Simulation summary

Crystal & Case & Method & Remark & Calculated ΔEg on doping (host-like band edges) [eV] \\
\hline
Sb-doped Si₃Ge (P-4m2, 6.25% of Ge sites substituted, 7.5×10²⁰ cm⁻³) & ordered alloy, neutral dopants in a periodic supercell, undoped r2SCAN lattice parameters, without SOC & HSE06 on r2SCAN geometries & this method missed its lab check & -0.107 \\
GaAs (F-43m) at a substitutional Si doping level of 6.9×10²⁰ cm⁻³ (Ga-site dopant fraction x = 3.12%) & regularly spaced neutral dopants, constrained to the pristine r2SCAN cell, no SO coupling & HSE06 on r2SCAN geometries & this method missed its lab check & -0.077 \\
InP (F-43m) at a substitutional Si doping level of 3.1×10²⁰ cm⁻³ (P-site dopant fraction x = 1.56%) & neutral dopants in a periodic supercell, lattice constants fixed at the undoped r2SCAN+rVV10 values, without SOC & TASK on r2SCAN geometries & the same calculation in HSE06 missed its lab check & -0.075 \\
heavily doped Si (Fd-3m) with Ga substituting for 1.85% of the host atoms (9.2×10²⁰ cm⁻³) & regularly spaced neutral dopants, constrained to the pristine r2SCAN cell, no SO coupling & TASK on r2SCAN geometries & the same calculation in HSE06 missed its lab check & -0.109 \\
3.0×10²¹ cm⁻³ As-doped SiC (polytype 4H, P63mc, Si-site dopant fraction 6.25%) & periodically repeated neutral dopants, k site coordinated by 4 C, r2SCAN lattice constants of the pristine host, site symmetry 3m, no SOC & LAK on r2SCAN geometries & the same calculation in HSE06 missed its lab check; another form is close in energy, and other methods may prefer it & -0.101 \\
heavily doped Ge (Fd-3m) with B substituting for 1.85% of the host atoms (8.1×10²⁰ cm⁻³) & periodic dopants in the neutral charge state, undoped r2SCAN lattice vectors, spin-orbit effects omitted, bottom of the conduction band taken at L & DFT (r2SCAN) & the same calculation in HSE06 missed its lab check; the band edge that is followed isn't the host's outermost in this method & -0.031 \\
heavily doped Si (Fd-3m) with As substituting for 0.463% of the host atoms (2.3×10²⁰ cm⁻³) & regularly spaced neutral dopants, constrained to the pristine r2SCAN cell, no SO coupling & DFT (r2SCAN) & the same calculation in HSE06 missed its lab check & -0.010 \\
InGaZnO₄:Ta (R3m, 25% substitution on the Ga site, [Ta] = 3.1×10²¹ cm⁻³) & periodically doped crystal, Ga and Zn segregated by layer, neutral dopants, cell held at the pristine r2SCAN size and shape, no spin-orbit interaction & DFT (r2SCAN) & the same calculation in HSE06 missed its lab check; dopant states pin the Fermi level, so the carrier count is an estimate & 0.175 \\
R3m InGaZnO₄ with Ge substituted for 6.25% of the Ga atoms (7.7×10²⁰ cm⁻³) & periodically doped crystal, Ga and Zn segregated by layer, neutral dopants, cell held at the pristine r2SCAN size and shape, no spin-orbit interaction & DFT (r2SCAN) & the same calculation in HSE06 missed its lab check & -0.054 \\
heavily doped Si (Fd-3m) with Te substituting for 1.85% of the host atoms (9.2×10²⁰ cm⁻³) & regularly spaced neutral dopants, constrained to the pristine r2SCAN cell, no SO coupling & TASK on r2SCAN geometries & the same calculation in HSE06 missed its lab check & -0.102 \\
In2O3 (Ia-3) with Al on 3.12% of the In sites (9.5×10²⁰ cm⁻³) & periodic array of neutral dopants, site beside 6 O, at the undoped r2SCAN lattice, site symmetry -3, no spin-orbit coupling & DFT (r2SCAN) & the same calculation in HSE06 missed its lab check; another form is close in energy, and other methods may prefer it & -0.002 \\
3C-SiC (space group F-43m) doped with 3.0×10²¹ cm⁻³ Te occupying 6.25% of the C sites & regularly spaced neutral dopants, constrained to the pristine r2SCAN cell, no SO coupling & TASK on r2SCAN geometries & the same calculation in HSE06 missed its lab check & -0.675 \\
Ge (Fd-3m) with Ga on 0.781% of the Ge sites (3.4×10²⁰ cm⁻³) & periodic array of neutral dopants, at the undoped r2SCAN lattice, no spin-orbit coupling, conduction band edge taken at L & TASK on r2SCAN geometries & the same calculation in HSE06 missed its lab check; the band edge that is followed isn't the host's outermost in this method & -0.025 \\
1.3×10²¹ cm⁻³ As-doped SiC (polytype 4H, P63mc, Si-site dopant fraction 2.78%) & periodically repeated neutral dopants, k site coordinated by 4 C, r2SCAN lattice constants of the pristine host, site symmetry 3m, no SOC & TASK on r2SCAN geometries & the same calculation in HSE06 missed its lab check; another form is close in energy, and other methods may prefer it & -0.055 \\
C-substituted SiGe (F-43m, Ge-site dopant fraction 6.25%, dopant concentration 1.5×10²¹ cm⁻³) & ordered alloy, neutral dopants in a periodic supercell, undoped r2SCAN lattice parameters, without SOC & HSE06 on r2SCAN geometries & this method missed its lab check; other states lie between the host-like edges & -0.009 \\
SiGe (F-43m) at a substitutional N doping level of 7.3×10²⁰ cm⁻³ (Si-site dopant fraction x = 3.12%) & ordered alloy, neutral dopants in a periodic supercell, undoped r2SCAN lattice parameters, without SOC & DFT (r2SCAN) & not checked against measurements & 0.090 \\
R3m InGaZnO₄ with Al substituted for 4% of the Zn atoms (4.9×10²⁰ cm⁻³) & periodically doped crystal, Ga and Zn segregated by layer, neutral dopants, cell held at the pristine r2SCAN size and shape, no spin-orbit interaction & TASK on r2SCAN geometries & the same calculation in HSE06 missed its lab check & -0.006 \\
3C-SiC (F-43m) with Ge on 6.25% of the Si sites (3.0×10²¹ cm⁻³) & periodic array of neutral dopants, at the undoped r2SCAN lattice, no spin-orbit coupling & TASK on r2SCAN geometries & the same calculation in HSE06 missed its lab check & 0.028 \\
1.3×10²¹ cm⁻³ Bi-doped SiC (polytype 4H, P63mc, Si-site dopant fraction 2.78%) & periodically repeated neutral dopants, k site coordinated by 4 C, r2SCAN lattice constants of the pristine host, site symmetry 3m, no SOC & TASK on r2SCAN geometries & not checked against measurements; another form is close in energy, and other methods may prefer it; its carriers are neither clearly free nor bound & -0.137 \\
2H-WSe2 (P63/mmc) with As on 1.56% of the Se sites (5.0×10²⁰ cm⁻³) & bulk layered crystal, periodic array of neutral dopants, at the undoped r2SCAN+rVV10 lattice, no spin-orbit coupling & LAK on r2SCAN+rVV10 geometries & the same calculation in HSE06 missed its lab check & -0.041 \\
SiGe (F-43m) at a substitutional Sn doping level of 7.3×10²⁰ cm⁻³ (Ge-site dopant fraction x = 3.12%) & ordered alloy, neutral dopants in a periodic supercell, undoped r2SCAN lattice parameters, without SOC & TASK on r2SCAN geometries & the same calculation in HSE06 missed its lab check & -0.028 \\
SiGe (F-43m) at a substitutional P doping level of 7.3×10²⁰ cm⁻³ (Si-site dopant fraction x = 3.12%) & ordered alloy, neutral dopants in a periodic supercell, undoped r2SCAN lattice parameters, without SOC & DFT (r2SCAN) & the same calculation in HSE06 missed its lab check & -0.007 \\
hexagonal ZnO (P63mc) in which Ga substitutes for 2.08% of the Zn (dopant concentration 8.8×10²⁰ cm⁻³) & regularly spaced neutral dopants, constrained to the pristine r2SCAN cell, no SO coupling & TASK on r2SCAN geometries & the same calculation in HSE06 missed its lab check & -0.073 \\
hexagonal ZnO (P63mc) with B substituting for 6.25% of the Zn atoms (2.6×10²¹ cm⁻³) & regularly spaced neutral dopants, constrained to the pristine r2SCAN cell, no SO coupling & LAK on r2SCAN geometries & the same calculation in HSE06 missed its lab check & -0.208 \\
GaAs (F-43m) at a substitutional Zn doping level of 3.4×10²⁰ cm⁻³ (Ga-site dopant fraction x = 1.56%) & regularly spaced neutral dopants, constrained to the pristine r2SCAN cell, no SO coupling & DFT (r2SCAN) & the same calculation in HSE06 missed its lab check & -0.017 \\
hexagonal ZnO (P63mc) with Lu substituting for 6.25% of the Zn atoms (2.6×10²¹ cm⁻³) & regularly spaced neutral dopants, constrained to the pristine r2SCAN cell, no SO coupling & TASK on r2SCAN geometries & the same calculation in HSE06 missed its lab check & -0.103 \\
In2O3 (Ia-3) with Ta on 6.25% of the In sites (1.9×10²¹ cm⁻³) & periodic array of neutral dopants, site beside 6 O, at the undoped r2SCAN lattice, site symmetry 2, no spin-orbit coupling & DFT (r2SCAN) & the same calculation in HSE06 missed its lab check; another form is close in energy, and other methods may prefer it; its carriers just fill a band of the ordered array, and might be free in a random alloy & 0.170 \\
SnO₂:Sb (P42/mnm, 3.12% of Sn sites, [Sb] = 8.6×10²⁰ cm⁻³) & regularly spaced neutral dopants, constrained to the pristine r2SCAN cell, no SO coupling & HSE06 on r2SCAN geometries & this method missed its lab check & -0.191 \\
In2O3 (Ia-3) with Ga on 3.12% of the In sites (9.5×10²⁰ cm⁻³) & periodic array of neutral dopants, site beside 6 O, at the undoped r2SCAN lattice, site symmetry -3, no spin-orbit coupling & LAK on r2SCAN geometries & the same calculation in HSE06 missed its lab check; another form is close in energy, and other methods may prefer it & -0.031 \\
Pb-substituted SiGe (F-43m, Si-site dopant fraction 6.25%, dopant concentration 1.5×10²¹ cm⁻³) & ordered alloy, neutral dopants in a periodic supercell, undoped r2SCAN lattice parameters, without SOC & DFT (r2SCAN) & the same calculation in HSE06 missed its lab check & -0.101 \\
B-doped Si₃Ge (P-4m2, 2.08% of Si sites substituted, 7.5×10²⁰ cm⁻³) & ordered alloy, periodic array of neutral dopants, site beside 4 Si, at the undoped r2SCAN lattice, site symmetry -42m, no spin-orbit coupling & TASK on r2SCAN geometries & the same calculation in HSE06 missed its lab check; another form is close in energy, and other methods may prefer it & -0.055 \\
InGaZnO4 (R3m) with Ti on 25% of the In sites (3.1×10²¹ cm⁻³) & crystal with Ga and Zn in separate layers, periodic array of neutral dopants, at the undoped r2SCAN lattice, no spin-orbit coupling & HSE06 on r2SCAN geometries & this method missed its lab check; other states lie between the host-like edges & 0.289 \\